hydroxylated (001) face of monoclinic-phase ZrO2 bearing 7.5 bridging OH groups per square nanometer, O atom (in ClMoO2; bonded to Mo, and to Zr of the surface) of the adsorbed product of the step O-H* + MoO2Cl2 → O-MoO2Cl* + HCl, surface concentration Γ = 0.93 nm⁻²
functional: PBEsol ΔSCF on r2SCAN+rVV10 geometries
remark: its lab check passed, but had no case like this; the product may have lower forms
O 1s BE (vs. E_vac of the adsorbate-free surface, one-point calibration to experiment): 535.91 eV
O 1s binding energy shift relative to the substrate peak: 0.78 eV

amorphous phase of In-Ga-Zn-O with 2:1:2 cation stoichiometry, O atom (neighbours Ga at 2.01 Å (which has 6 O), In at 2.17 Å (6 O), Zn at 2.22 Å (5 O), In at 2.26 Å (5 O)), defect-free quenched configuration #4
functional: HSE06 ΔSCF on r2SCAN geometries
remark: not checked against measurements; a learned potential made the glass
O 1s core-level binding energy shift relative to the O average in the defect-free film: -0.30 eV

interstitial H at the Σ5 (310)[001] symmetric tilt grain boundary in CsCl-type NiAl, one solute atom per 0.78 nm²
functional: GGA-PBEsol
remark: not checked against measurements
segregation energy of the most favorable segregation site, with respect to an interstitial site in bulk NiAl (negative for binding): -0.75 eV

(132) twin boundary in TiSi2 with the C54 structure, a < b < c
functional: r2SCAN meta-GGA
largest cavity radius, center to nearest nucleus: 1.94 angstrom

a-In-Ga-O (cation ratio In:Ga = 1:5), O vacancy holding one H (charge 0; as H on metal; the missing O was bonded to 3 Ga; nearest metals Ga at 1.8 Å, Ga at 1.8 Å, Ga at 2.4 Å, Ga at 3.4 Å and Ga at 3.5 Å)
functional: HSE06 hybrid DFT
remark: not checked against measurements; a learned potential made the glass
energy measured from the midpoint of the two neighbouring charge states' energies (never thermodynamically stable if positive): 1.52 eV

Si adatom on Cu(100)
functional: RPBE
remark: the same calculation in r2SCAN+rVV10 missed its lab check on barriers
hopping barrier along the easiest diffusion direction: 0.868 eV
exchange diffusion barrier with a surface atom: 0.494 eV

gas-phase electron–PF4 collision process yielding the PF3⁺ fragment ion, a neutral F atom and 2 free electrons
functional: ωB97M-V//ωB97X-D3(BJ)
remark: not checked against measurements
thermochemical threshold at 0 K: 13.70 eV

4H-SiC [P63mc], N on C's site next to a vacancy of Si, 4H polytype, charge -1, spin 1, on the hexagonal site of C and the quasi-cubic site of Si, about Cs symmetry, nucleus: Si with 4 C at 1.82 to 1.92 Å, 3.67 Å from the atom with the most spin
functional: HSE06 hybrid DFT
site spin magnetisation (Voronoi-cell integration): 0.002 electrons
spin-up minus spin-down s occupation in the atom's PAW sphere: -0.003 electrons
integrated p spin density inside the atomic PAW sphere: -0.005 electrons
d-projected spin magnetization within the atom's PAW sphere: 0.006 electrons

breakdown of CCO already adsorbed on nickel (111) into CO* and adsorbed C
functional: harmonic transition-state theory on r2SCAN+rVV10//rev-vdW-DF2
remark: the same calculation in rev-vdW-DF2 missed its lab check on barriers
log10(kf/s⁻¹) at 200 °C: 2.0
log10(kf/s⁻¹) at 300 °C: 3.9
log10(kf/s⁻¹) at 400 °C: 5.1
300 °C reverse rate constant per site at unit coverages, log10(k/s⁻¹): 3.0

clean (0001) facet of Ru, reaction [C3H8N]* + HfCp(NMe2)3 → NMe2* + [C3H8N]Hf(C5H5)(NMe2)2* (HfCp(NMe2)3 = (cyclopentadienyl)tris(dimethylamido)hafnium) at a full inhibitor layer of trimethylamine (bound by NMe3 → C3H8N* + ½ H2; 3.2 per nm²), less one molecule per cell,, surface cell area 1.57 nm²
functional: rev-vdW-DF2//r2SCAN+rVV10
remark: not checked against measurements; a product has no bond to the surface, and might desorb
reaction energy to the adsorbed products, relative to the separated reactants: 0.06 eV

CF2CN⁻ + F dissociation channel of electron attachment to an isolated CF3CN molecule, parent molecule: trifluoroacetonitrile
functional: PBE0-D3(BJ)//ωB97X-D3(BJ)
remark: not checked against measurements
thermochemical threshold at 0 K: 3.06 eV

reaction Ti(CH3)CpCl2* + H* → TiCpCl2* + CH4* on Al-terminated γ-TiAl(110)
functional: harmonic transition-state theory on optB88-vdW//rev-vdW-DF2
remark: the same calculation in rev-vdW-DF2 missed its lab check on barriers; the barrier may be far too high, as the path may not begin at the reactant's lowest pose
log10 of the site-normalized forward rate constant in s⁻¹ at unit coverages, 200 °C: -2.6
log10 of the site-normalized forward rate constant in s⁻¹ at unit coverages, 300 °C: 0.2
log10 of the site-normalized forward rate constant in s⁻¹ at unit coverages, 400 °C: 2.2
300 °C reverse rate constant per site at unit coverages, log10(k/s⁻¹): -7.7

zinc-blende ZnSe [F-43m], interstitial Si
functional: HSE06 hybrid DFT
remark: a lower state may be missing; a charge may not be stable; this method missed its lab check on levels
PL band width W(300 K) for hole capture by the +1 state: 0.50 eV

tetragonal GeO2, defect pair of N substituting for O and the H interstitial, charge +1, spin 1/2, about Cs symmetry, nucleus: N with 3 Ge at 1.90 to 1.95 Å, part of the defect and with the most spin
functional: HSE06 hybrid DFT
¹⁴N Fermi contact hyperfine constant: 35.0 MHz
dipolar hyperfine coupling T of ¹⁴N (A∥ = A_iso + 2T): 42.5 MHz
CQ(¹⁴N): 3.66 MHz
EFG asymmetry (Vxx − Vyy)/Vzz: 0.10
site spin magnetisation (Voronoi-cell integration): 0.895 electrons
spin-up minus spin-down s occupation in the atom's PAW sphere: 0.024 electrons

gaseous HfF3(NMe3), name: trifluoro(trimethylamine)hafnium
functional: ωB97M-V//ωB97X-D3(BJ)
remark: not checked against measurements
EA_ad: 0.47 eV

amorphous phase of In-Ga-Zn-O with 1:1:2 cation stoichiometry, Zn atom (bonded to 5 O; 2.53 Å from the defect) at interstitial H (charge -1; as a hydroxyl; nearest metals Zn at 2.5 Å, In at 2.6 Å, Zn at 2.6 Å, Zn at 2.9 Å and Zn at 3.0 Å)
functional: r2SCAN meta-GGA
remark: not checked against measurements; a learned potential made the glass; it may ionize in a larger cell; metals trap two of the electrons, and in HSE06 such forms are almost never as stable as charge +1; includes a lasting rearrangement of the glass; without the cell's charged background, about 0.2 eV higher per unit of positive charge; with the core hole its sign may differ
initial-state Zn 1s core-level binding energy shift relative to the Zn average in the defect-free film: -0.39 eV
initial-state Zn 1s core-level binding energy shift relative to the same atom in the defect-free structure: -0.14 eV

transition state of the gas-phase silylation Si(CH3)3(N(CH3)2) + Si2H6 → CH3Si(CH3)2SiH3 + SiH3N(CH3)2, singlet PES
functional: ωB97X-D3(BJ)
breaking Si–N bond length: 2.12 angstrom
order of the breaking silicon-nitrogen bond from Mayer analysis: 0.48
breaking Si-Si bond distance: 2.97 angstrom
Mayer bond order for the silicon–silicon bond being cleaved: 0.18
forming-bond distance r(Si–Si): 2.53 angstrom
Mayer bond order (MBO) of the Si–Si bond being formed: 0.76

amorphous TiO2 with 4.1 OH per nm², reaction O-H* + Ru(EtCp)2 → O-Ru(EtCp)* + EtCpH (Ru(EtCp)2 = bis(ethylcyclopentadienyl)ruthenium) at a full inhibitor layer of ethanol (bound by EtOH + OH* → C2H5O* + H2O; 4.1 per nm²), less one molecule per cell,, 1.46 nm² cell
functional: optB88-vdW//r2SCAN+rVV10
remark: not checked against measurements; an unconfirmed saddle; one patch of a glass that a learned potential made
ETS relative to the separated reactants: 1.09 eV
Ea from the adsorbed state: 2.10 eV
ETS(inhibited) − ETS(uninhibited), each at its best site: 1.06 eV

one Ir atom on free-standing pristine graphene, at 2% biaxial tension, where it lands
functional: r2SCAN+rVV10
remark: this method missed its lab check
absolute out-of-plane displacement from the sheet mid-plane: 2.00 angstrom

amorphous phase of In-Ga-Zn-O with 4:2:3 cation stoichiometry, O atom (neighbours Zn at 2.05 Å (which has 4 O), In at 2.14 Å (5 O), In at 2.17 Å (6 O), In at 2.27 Å (5 O); 2.54 Å from the defect) at an O vacancy (charge 0; the missing O was bonded to 3 In and 1 Zn; nearest metals In at 1.7 Å, In at 2.1 Å, Zn at 2.4 Å, In at 2.7 Å and Zn at 3.1 Å), broadening width 1 eV, energies corrected to reproduce the experimental peak in ZnO
functional: r2SCAN with a full core hole
remark: not checked against measurements; a learned potential made the glass; it may ionize in a larger cell
O K-edge absorption cross section at the 1st of 3 peaks: 1.06 Mb
O K-edge XAS intensity at the top of peak 2 of 3 (as a cross section): 0.61 Mb
absolute height of the 3rd of 3 oxygen K-edge absorption peaks: 0.59 Mb

intermediate in the aqueous cleavage of the Ga-P bond of GaCl2(H2O)-PH2 (a cluster model of GaP) by acid hydrolysis with H3O⁺, 3 further explicit waters, etchant at 1 mol/L, hydrolysis; at this point: with the bond whole and no new group other than water on the metal
functional: B3LYP-D4/C-PCM
Ga–P distance to the leaving group: 2.541 angstrom

breakdown of CH3CC already adsorbed on rhodium (111) into CH3C* and adsorbed C
functional: harmonic transition-state theory on RPBE//rev-vdW-DF2
log10(kf/s⁻¹) at 200 °C: 5.1
log10(kf/s⁻¹) at 300 °C: 6.4
log10(kf/s⁻¹) at 400 °C: 7.3
300 °C reverse rate constant per site at unit coverages, log10(k/s⁻¹): 1.8

diamond cubic Si, Nb interstitial, charge +1, spin 1, about C3v symmetry, nucleus: Nb with 10 Si at 2.44 to 2.81 Å, part of the defect and with the most spin
functional: HSE06 hybrid DFT
remark: sensitive to the k-mesh
site spin magnetisation (Voronoi-cell integration): 0.864 electrons
spin-up minus spin-down s occupation in the atom's PAW sphere: 0.007 electrons
integrated p spin density inside the atomic PAW sphere: 0.007 electrons
d-projected spin magnetization within the atom's PAW sphere: 0.729 electrons

Re at the [1-10] Σ11 (113) symmetric tilt grain boundary in bcc Mo, one solute per 0.99 nm² of boundary area
functional: RPBE
remark: only its sign in r2SCAN was checked against measurements
Rice-Wang strengthening energy per solute atom (positive = strengthening, negative = embrittling), solute left at its as-cleaved site: 0.58 eV

antipolar orthorhombic (Pbca) Hf0.5Zr0.5O2 with Sc on 6.25% of the cation sites and compensating vacancies on 1.56% of the O sites, clamped to the polar phase's (001) plane at -2% biaxial strain, in its own lowest orientation, one quasi-random Hf15Zr15Sc2O63 cell
functional: r2SCAN meta-GGA
remark: not checked against measurements
min(apc, bpc, cpc): 4.950 angstrom
intermediate pseudocubic lattice constant: 5.152 angstrom
largest pseudocubic lattice parameter: 5.254 angstrom

hydrolytic Si–O scission aided by H2SO4(aq) in the Si(CH3)(OH)2-OSiH3 cluster representing a low-k SiCOH dielectric, microsolvated by 3 additional H2O, c(preassociated etchant) = 1 mol/L, associative path
functional: LC-ωPBE-D3(BJ)/SMD//B3LYP-D4
remark: this method missed its lab check
ΔGRC relative to isolated reactants (T = 25 °C): 21.1 kJ mol⁻¹
ΔG‡(TS1) vs. separated reactants (Si–O formation, 25 °C): 73.9 kJ mol⁻¹
G_rel of the 1st intermediate (adduct, T = 25 °C, referenced to separated reactants): 67.7 kJ mol⁻¹
Gibbs free energy change from the isolated reactants to the second transition state (hydrogen transfer) at 25 °C: 66.7 kJ mol⁻¹
Gibbs free energy of the second intermediate (adduct) relative to the separated reactants at 25 °C: 66.9 kJ mol⁻¹
Gibbs free energy of TS3 (Si-O bond cleavage and H transfer) relative to the separated reactants at 25 °C: 79.4 kJ mol⁻¹

In-site-doped In2O3 (Ia-3) with [Sn]/([Sn] + [In]) = 1.56% (4.8×10²⁰ cm⁻³), periodic neutral impurity centers of point group -3, first coordination shell of 6 O, pristine r2SCAN lattice vectors, non-SOC calculation
functional: r2SCAN meta-GGA
remark: not checked against measurements; another form is close in energy, and other methods may prefer it
number of free electrons donated by each dopant atom: 1

B2 YCd, relaxed using the r2SCAN functional
functional: HSE06 + Boltzmann transport with a constant relaxation time
remark: the same calculation in r2SCAN missed its lab check on Hall coefficients for a constant mean free path
295 K ordinary Hall coeff. (low field, − for electrons, + for holes): 1.22 ×10⁻¹⁰ m³/C

SiOCH, modeled as methylated amorphous SiO2 with 2.8 Si-CH3 and 1.4 OH per nm², reaction OH* + HexSH → C6H13S* + H2O (HexSH = hexanethiol), cell footprint 1.45 nm², gas pressure set to 10 Pa
functional: transition-state theory on optB88-vdW//r2SCAN+rVV10
remark: not checked against measurements; one patch of a glass that a learned potential made; the slab may have a lower form
EA (Arrhenius) for volatile product desorption at 250 °C: 0.29 eV
log10 k in s⁻¹ for the product desorption step at 250 °C: 11.6

isolated neutral He–Mo atom pair, lowest state found, classical two-body scattering using the repulsive portion of V(R), COM collision energy
functional: scalar-relativistic MP2
remark: not checked against measurements
momentum-transfer cross section at 100 eV: 1.61 Å²
momentum-transfer cross section at 300 eV: 0.811 Å²
momentum-transfer cross section at 1000 eV: 0.325 Å²
momentum-transfer cross section at 3000 eV: 0.112 Å²

Ti(HCl)(NH2)Cl3/TiN(100) with mixed N/Ti termination
functional: rev-vdW-DF2
remark: this method missed its lab check
formation energy (reference phases: Ti(s), HCl(g), NH3(g), H2(g)): -8.24 eV

a-Si3N4 with 4.3 NH2/nm² and 4.3 NH/nm², O atom (in C9H10O2Ru; bonded to C) of reacted RuCpEt(CO)2 (inserted into a surface Si-N bond), surface concentration Γ = 0.86 nm⁻²
functional: PBEsol ΔSCF on r2SCAN+rVV10 geometries
remark: its lab check passed, but had no case like this; one small patch, and a learned potential made the glass; the surface is metastable, as it has a lower form; other products may be lower
O 1s BE (vs. E_vac of the adsorbate-free surface, one-point calibration to experiment): 536.31 eV